Simulation summary

Calculations on TlPaS3 (thallium protactinium sulfide) (R-3) with r2SCAN+rVV10 yield a shortest Pa–S bond length of 2.63 Å and a shortest Tl–S bond length of 3.08 Å.
With r2SCAN+rVV10, we obtain for RbNaMg2As2 (P4mm) a Na NQCC (absolute value) of 2.16 MHz, a highest pure quadrupole resonance frequency of sodium of 1.08 MHz, an EFG V_zz (Mg) of -0.62 ×10²¹ V/m², an asymmetry parameter η of the Mg EFG tensor of 0.69, a Mg NQCC (absolute value) of 2.96 MHz and a highest pure quadrupole resonance frequency of magnesium of 0.824 MHz.
With r2SCAN, we obtain for eta-Ti4Ni2N a CIE L* of 74, a CIELAB a* of 2, a b* coordinate in CIELAB colour space of -8 and a CIELAB chroma of 8.
With r2SCAN, we obtain for the La-Ni compound LaNi2 (C2/m) a shortest Ni–Ni distance of 2.35 Å and a shortest La–Ni bond length of 2.86 Å.
Calculations on ScNi2Si2 (P4/nmm) with r2SCAN yield a shortest Ni–Si bond length of 2.22 Å and a shortest Sc–Si bond length of 2.89 Å.
With r2SCAN, we obtain for Cs2LiH3 (cesium lithium hydride) (Cmcm) a density of states effective mass for electrons of 1.9 m0, an effective density of states for electrons at T = 300 K of 6.5e+19 per cm³, an energy separation to the next conduction band of 0.00 eV, a hole mass of 3.5 m0, a hole DOS effective mass of 6.1 m0 and an effective density of states for holes at T = 300 K of 3.8e+20 per cm³.
With r2SCAN+rVV10, we obtain for FrAgCu2Cl4 (francium silver copper chloride) (I222) an avg. Bader vol. (Fr) of 40.5 Å^3, an avg. Bader vol. (Ag) of 22.8 Å^3, an avg. Bader vol. (Cu) of 18.3 Å^3 and an avg. Bader vol. (Cl) of 30.0 Å^3.
With r2SCAN with spin–orbit coupling, we obtain for Cs2TlSb (cesium thallium antimonide) (Imm2) a hole-band spin splitting of 210 meV, a spin-splitting coefficient α_VB of 1.9 eV Å and a CB spin splitting of 53 meV.
With r2SCAN, we obtain for SrGa4O7 (strontium gallium oxide) (C2/c) a mean net atomic charge of Sr from Bader analysis of 1.67 e, a mean net atomic charge of Ga from Bader analysis of 1.94 e and a mean net atomic charge of O from Bader analysis of -1.35 e.
With r2SCAN, we obtain for Ca8Pd2In (C2/m) a per-atom electron population of the occupied Pd(4d) states of 9.7, an E_F-referenced center of mass of the occupied Pd 4d partial DOS of -2.99 eV, a per-atom electron population of the occupied In(5s) states of 1.7, an E_F-referenced center of mass of the occupied In 5s partial DOS of -5.09 eV, a per-atom electron population of the occupied In(5p) states of 3.8 and an E_F-referenced center of mass of the occupied In 5p partial DOS of -1.10 eV.
With r2SCAN, we obtain for Lu2Ni3B6 (lutetium nickel boride) (Cmmm) a total magnetic moment per atom of 0.0 Bohr magnetons per atom.
With r2SCAN+rVV10, we obtain for La6As2P3S (C2/m) a La-5d N(E_F) per eV per La atom of 0.30, a La-4f N(E_F) per eV per La atom of 0.036, an As-4s N(E_F) per eV per As atom of 0.001, an As-4p N(E_F) per eV per As atom of 0.063, a P-3p N(E_F) per eV per P atom of 0.051 and a S-3p N(E_F) per eV per S atom of 0.031.